Simulation summary

Q: What does r2SCANh give for tetragonal MnLiAs (No. 129)?
A: The magnetic moment is 0.00 μB per atom.

Q: What does r2SCAN+rVV10 give for Cr3TeSe2 (Cmcm)?
A: The site magnetic moment (max.) is 3.72 μB, the spontaneous magnetization is 1.14 T, the Fermi-level spin polarization magnitude is 100 % and the E(lowest non-FM order) − E(FM) is 31 meV per magnetic atom.

Q: What does r2SCAN+rVV10 give for orthorhombic Tl2TeO6 (No. 60)?
A: The shear modulus is 42 GPa and the modulus of elasticity is 114 GPa.

Task: estimate the r²SCAN result for triclinic NbRuGaO6 (No. 2).
Answer: heat of formation -2.06 eV atom⁻¹

Task: estimate the r2SCAN+rVV10 result for tetragonal Mo2Sb3P2 (No. 123).
Answer: atomic volume 20.0 Å³ per atom

Q: What does r²SCAN give for ZnWN2 (P63mc)?
A: The bulk modulus is 269 GPa.

Task: estimate the r2SCAN+rVV10 result for hexagonal BeNi2As2 (No. 186) (NM calculation).
Answer: atomic volume 13.2 Å³ per atom

Q: What does r²SCAN give for the (101) surface of BaPbO3 (Imma)?
A: The surface formation energy is 0.92 J/m2.

Task: estimate the r2SCAN+rVV10 result for monoclinic BiIn5Se (No. 11).
Answer: magnetic moment 0.00 μB per atom

Q: What does r2SCAN+rVV10 give for a tetragonal GaInMgSe4(1 0 0) slab (No. 82)?
A: The IP is 6.15 eV.

Task: estimate the r2SCAN+rVV10 result for triclinic Co2B2O3Se3 (No. 1) (remark: the magnetic order is undecided).
Answer: magnetic moment 0.02 μB per atom

Task: estimate the r²SCAN result for an orthorhombic Cr3FeO8(1 0 0) slab (No. 65).
Answer: surface formation energy 0.82 J/m2

Task: estimate the HSE result for monoclinic Mn2BiLuSi2O10 (No. 5).
Answer: atomic volume 11.6 Å³ per atom

Q: What does HSE give for tetragonal TcPtO4 (No. 109)?
A: The computed min. direct gap is 1.37 eV.

Task: estimate the r2SCAN+rVV10 result for triclinic Pt2Y2Te5 (No. 2).
Answer: heat of formation -1.01 eV atom⁻¹

Q: What does r²SCAN give for hexagonal Ga3La5Ba (No. 193)?
A: The heat of formation is -0.32 eV atom⁻¹.